DFT results

Ba6Te3SeS2 (C2/m), point defect V_Te, Wyckoff position 2a (0, 0, 0)
functional: DD-RSH-CAM
remark: further charges may be stable
E(2+/+) - E_VBM: 1.82 eV
E_CBM - E(2+/+): 1.05 eV

Ca3Ge0.762Pb0.238O (Pm-3m), random alloy
functional: r²SCAN
V/N: 21.2 A^3/atom

NbCaF6(11-1) (C2/m), top layer F, then CaNbF4, from the bulk band edges
functional: HSE06
conduction band minimum below the vacuum level: 3.45 eV

TiRh (P4/mmm), (001) surface, ending in half a plane of Rh over Ti
functional: r²SCAN
outward relaxation of surface Rh atoms relative to the slab center: -0.32 Å

AlSr2BaO4F (I4/mcm), point defect V_Ba
functional: HSE06
remark: further charges may be stable
E(0/2-) - E_VBM: 0.89 eV
E_CBM - E(0/2-): 5.23 eV

Si, interstitial Ta (Ta_i) diffusion, singly positive, unpaired electrons: 2
functional: RPA+ on r²SCAN's orbitals
remark: r2SCAN's gap at that k-point is only 0.45 eV in one structure, and the RPA is unsure at small gaps
migration barrier in all three dimensions: 2.40 eV

GaNdBaO4 (P212121), point defect Nd_Ga
functional: r²SCAN with HSE06 band edges
remark: 4f levels left out
E(+/0) - E_VBM: 0.92 eV
E_CBM - E(+/0): 4.55 eV
E(0/2-) - E_VBM: 4.40 eV
E_CBM - E(0/2-): 1.07 eV

Pr2AlGe6 (C2/m), (110) surface, ending in 2 Ge over 2 Ge
functional: r²SCAN
work function: 4.43 eV